KBaTiOsO₆ [P4/nmm, no. 129] / r2SCAN+U / crystal density 6.79 g/cm^3 / decomposition energy (negative if stable) 6 meV atom⁻¹
U₄Ir₇Be₆ [Im3̄m, no. 229] / r2SCAN / crystal density 15.13 g/cm^3 / decomposition energy (negative if stable) 168 meV atom⁻¹ / cohesive energy (E_coh) 6.04 eV per atom / DOS at the Fermi level 0.63 per eV per atom
Hf₃Ta₂CP₃ [P6₃/mcm, no. 193] / r2SCAN / crystal density 12.39 g/cm^3 / decomposition energy (negative if stable) 201 meV atom⁻¹ / cohesive energy (E_coh) 6.85 eV per atom / DOS at the Fermi level 0.39 per eV per atom
AgCd2InSe4 [Pmn21] / r2SCAN+rVV10 / crystal density 5.65 g/cm^3 / decomposition energy (negative if stable) 2 meV atom⁻¹ / cohesive energy (E_coh) 3.02 eV per atom
K₂MgCl₄ [I4/mmm, no. 139] / r2SCAN / crystal density 2.13 g/cm^3 / cohesive energy (E_coh) 3.45 eV per atom
LiSiB [F4̄3m, no. 216], nonmagnetic calculation / r2SCAN / crystal density 2.28 g/cm^3 / cohesive energy (E_coh) 3.92 eV per atom
GdScSb [P4/nmm, no. 129] / PBE / crystal density 6.79 g/cm^3 / decomposition energy (negative if stable) -40 meV atom⁻¹ / cohesive energy (E_coh) 4.37 eV per atom / DOS at the Fermi level 0.83 per eV per atom
La₂NiZn₅ [Amm2, no. 38] / PBE / crystal density 7.03 g/cm^3 / cohesive energy (E_coh) 2.69 eV per atom / DOS at the Fermi level 0.56 per eV per atom
TlNbSe₃ [Cmc2₁, no. 36] / r2SCAN / crystal density 6.39 g/cm^3 / decomposition energy (negative if stable) 54 meV atom⁻¹ / cohesive energy (E_coh) 3.95 eV per atom / DOS at the Fermi level 0.08 per eV per atom
Pd₃Tl₂TeS [R3m, no. 160] / r2SCAN / crystal density 9.72 g/cm^3 / decomposition energy (negative if stable) 24 meV atom⁻¹ / cohesive energy (E_coh) 3.46 eV per atom / DOS at the Fermi level 0.49 per eV per atom
CuIn₂TiO₆ [P2₁/c, no. 14] / r2SCAN+U / crystal density 6.55 g/cm^3 / decomposition energy (negative if stable) 76 meV atom⁻¹
Li₅Sn₂ [R3̄m, no. 166] / PBE / crystal density 3.56 g/cm^3 / decomposition energy (negative if stable) 2 meV atom⁻¹ / cohesive energy (E_coh) 2.46 eV per atom / DOS at the Fermi level 0.17 per eV per atom; vs experiment: density 3.56 g/cm³
Ti₂Rh [I4/mmm, no. 139] / r2SCAN / crystal density 7.23 g/cm^3 / decomposition energy (negative if stable) -51 meV atom⁻¹ / cohesive energy (E_coh) 5.59 eV per atom / DOS at the Fermi level 0.40 per eV per atom; vs experiment: Ti2Rh (phase not stated): density 6.76 g/cm³
RbOsO4 [I41/a] / r2SCAN / crystal density 4.98 g/cm^3 / decomposition energy (negative if stable) -17 meV atom⁻¹ / cohesive energy (E_coh) 4.77 eV per atom
CsNbMoO₆ [Ima2, no. 46] / r2SCAN / crystal density 4.83 g/cm^3 / decomposition energy (negative if stable) -24 meV atom⁻¹ / cohesive energy (E_coh) 5.84 eV per atom
NbCoC [Pnma, no. 62] / r2SCAN / crystal density 8.87 g/cm^3 / decomposition energy (negative if stable) 268 meV atom⁻¹ / cohesive energy (E_coh) 6.42 eV per atom / DOS at the Fermi level 0.20 per eV per atom
SrZrO3 [Pnma] / r2SCAN / crystal density 5.43 g/cm^3 / cohesive energy (E_coh) 6.79 eV per atom; vs experiment: density 5.45 g/cm³
IrSbAs [P2₁/c, no. 14] / r2SCAN / crystal density 10.81 g/cm^3 / decomposition energy (negative if stable) -30 meV atom⁻¹ / cohesive energy (E_coh) 4.70 eV per atom; vs experiment: density 11.04 g/cm³ (arsenopyrite, 298 K)
Li₂MgF₄ [R3m, no. 160] / r2SCAN / crystal density 2.72 g/cm^3 / decomposition energy (negative if stable) 56 meV atom⁻¹ / cohesive energy (E_coh) 4.60 eV per atom
CuSO₄ [P4/n, no. 85] / r2SCAN / crystal density 3.16 g/cm^3 / decomposition energy (negative if stable) 39 meV atom⁻¹ / cohesive energy (E_coh) 4.21 eV per atom; vs experiment: CuSO4 (Pnma): cohesive energy 2385.2 kJ/mol, or 4.1201 eV per atom (standard enthalpy of atomisation at 298 K); CuSO4 (chalcocyanite, Pnma): density 3.89 g/cm³ (calculated from the cell, X-ray cell)
La₃Co₂Sn₄Sb₃ [Cmmm, no. 65] / r2SCAN / crystal density 7.64 g/cm^3 / decomposition energy (negative if stable) 144 meV atom⁻¹ / cohesive energy (E_coh) 4.12 eV per atom / DOS at the Fermi level 0.39 per eV per atom
KNaLaNbO5 [P4/nmm] / r2SCAN / crystal density 4.47 g/cm^3 / decomposition energy (negative if stable) -37 meV atom⁻¹ / cohesive energy (E_coh) 5.87 eV per atom
CsFeMo2O8 [P-3m1] / r2SCAN+U / crystal density 3.71 g/cm^3 / decomposition energy (negative if stable) -13 meV atom⁻¹
As₈P₈Te₄ [P1̄, no. 2], nonmagnetic calculation / r2SCAN / crystal density 3.77 g/cm^3 / cohesive energy (E_coh) 2.93 eV per atom
Li2BeH4 [P-42c] / r2SCAN / crystal density 0.43 g/cm^3 / decomposition energy (negative if stable) 92 meV atom⁻¹ / cohesive energy (E_coh) 2.59 eV per atom
Na₅Hg₂ [C2/c, no. 15] / PBE / crystal density 3.97 g/cm^3 / decomposition energy (negative if stable) 11 meV atom⁻¹ / cohesive energy (E_coh) 0.99 eV per atom / DOS at the Fermi level 0.41 per eV per atom
Y3GaGe [Pnma] / r2SCAN / crystal density 5.09 g/cm^3 / decomposition energy (negative if stable) 120 meV atom⁻¹ / cohesive energy (E_coh) 4.51 eV per atom / DOS at the Fermi level 0.55 per eV per atom
RbPd₂Bi [R3̄m, no. 166] / r2SCAN / crystal density 7.13 g/cm^3 / cohesive energy (E_coh) 3.08 eV per atom / DOS at the Fermi level 0.67 per eV per atom
Fe₂O₃ [P3₁21, no. 152] / r2SCAN+U / crystal density 3.65 g/cm^3 / decomposition energy (negative if stable) 162 meV atom⁻¹; vs experiment: Fe2O3 (α, R-3c): density 5.24 g/cm³ (mineral)
(CH₅N)(C₂N₂S₃) [P1, no. 1] / r2SCAN+D4 / crystal density 1.42 g/cm^3 / decomposition energy (negative if stable) 322 meV atom⁻¹
Sr₂ScRuO₆ [I4/m, no. 87] / r2SCAN / crystal density 5.47 g/cm^3 / decomposition energy (negative if stable) -69 meV atom⁻¹ / cohesive energy (E_coh) 5.87 eV per atom
FeCrF6 [P21/c] / r2SCAN+U / crystal density 3.80 g/cm^3 / decomposition energy (negative if stable) 2 meV atom⁻¹